At the r2SCAN level, Ta impurity at the bcc-Mo Σ11(332)[11̄0] STGB (areal solute density 1/0.93 nm⁻²) (remark: not checked against measurements) shows a surface binding energy of the solute relative to a substitutional site in bulk Mo, negative for binding, at the most stable site on either fracture surface of -0.01 eV.